First-principles data

## NbFeSb (F-43m), Nb vacancy, in the growth that favours it most
r2SCAN with HSE06 band edges results
formation energy with Fermi level in mid gap: 2.00 eV

## sodium barium tantalum oxide NaBa₃TaO₆ (R3̄c, rhombohedral), Ta vacancy, optimal growth conditions for forming the defect
r2SCAN with HSE06 band edges results
remark: further charges may be stable
formation energy with Fermi level in mid gap: 2.37 eV

## gold oxide Au₂O₃ (Fdd2, orthorhombic), Au interstitial, at the chemical potentials of the host's decomposition phases
r2SCAN with HSE06 band edges results
formation energy with Fermi level in mid gap: 2.98 eV

## Ca3Al3NbSi2O14 (P321), interstitial H, in the growth that favours it most
r2SCAN with HSE06 band edges results
formation energy with Fermi level in mid gap: 0.37 eV

## Ca₂Li₄MgN₆Si₂ (C2/m, monoclinic), Cr substitutional on Mg, optimal growth conditions for forming the defect
r2SCAN with HSE06 band edges results
remark: further charges may be stable
formation energy with Fermi level in mid gap: 0.45 eV

## B₂K₂O₆Zr (R3̄m, rhombohedral), H interstitial, optimal growth conditions for forming the defect
r2SCAN with HSE06 band edges results
formation energy with Fermi level in mid gap: 1.70 eV

## B₂O₆TiZn (P2₁/c, monoclinic), O interstitial, optimal growth conditions for forming the defect
r2SCAN with HSE06 band edges results
formation energy with Fermi level in mid gap: 3.44 eV

## cesium silver hafnium telluride CsAgHfTe₃ (P2₁/m, monoclinic), Cs vacancy, optimal growth conditions for forming the defect
r2SCAN+rVV10 with HSE06 band edges results
formation energy with Fermi level in mid gap: 0.04 eV

## Cd₄SSeTe₂ (I4̄2m, tetragonal), Sm substitutional on Cd, optimal growth conditions for forming the defect
r2SCAN+rVV10 with HSE06 band edges results
formation energy with Fermi level in mid gap: 1.21 eV

## kesterite-type Cu₂GeTe₄Zn, Ge on the Zn site, optimal growth conditions for forming the defect
r2SCAN+rVV10 with HSE06 band edges results
remark: further charges may be stable
formation energy with Fermi level in mid gap: 0.95 eV

## O₆SbScTi (P3̄1c, trigonal), Ti vacancy, optimal growth conditions for forming the defect
r2SCAN with HSE06 band edges results
formation energy with Fermi level in mid gap: 5.29 eV

## copper magnesium gallium sulfide CuMg₂GaS₄ (I4̄2m, tetragonal), Li substitutional on Mg, optimal growth conditions for forming the defect
r2SCAN with HSE06 band edges results
remark: further charges may be stable
formation energy with Fermi level in mid gap: 0.00 eV